First-principles data

1. In5AlP2As4 (P3m1), Ti substituting for In (site 2 of 5), 20% Ti: TASK net spin moment of the cell 1 μB, largest spin moment on one atom 1.029 μB
2. beryllium diphosphide (No. 15), vanadium incorporated on the phosphorus sublattice (site 1 of 5), 1 out of 16: DFT (PBEsol) net spin moment of the cell 3.997 μB, largest spin moment on one atom 2.495 μB
3. double perovskite RuLa2NaO6, strontium incorporated on the lanthanum sublattice (SrLa), 1 out of 8: HISS (remark: not the ground state) net spin moment of the cell 11 μB, largest spin moment on one atom 1.937 μB
4. strontium hafnate (No. 63), gadolinium incorporated on the strontium sublattice (GdSr) (4-fold site), 1 out of 8: HSE06 hybrid DFT (remark: doubtful) net spin moment of the cell 7.5 μB, largest spin moment on one atom 6.974 μB
5. CaIrO3-type magnesium metagermanate, indium incorporated on the germanium sublattice (InGe), 25% In doping: TM net spin moment of the cell 0.999 μB, largest spin moment on one atom 0.179 μB
6. AgY2NaSe4 (No. 10), neutral silver on the selenium site (AgSe) (next to 1 Ag, 2 Na and 3 Y), 32-atom simulation cell: HSE06 hybrid DFT (remark: doubtful) net spin moment of the cell 0.000 μB, largest spin moment on one atom 0.000 μB
7. cesium auride oxide (No. 194), neutral vacant oxygen site (VO), 30-atom simulation cell: TM (remark: doubtful) net spin moment of the cell 0.159 μB, largest spin moment on one atom 0.002 μB
8. AgLaFr2Br6 (No. 225), neutral lanthanum self-interstitial (La_i), 40-atom simulation cell: r2SCAN+D3(BJ) net spin moment of the cell 1 μB, largest spin moment on one atom 0.326 μB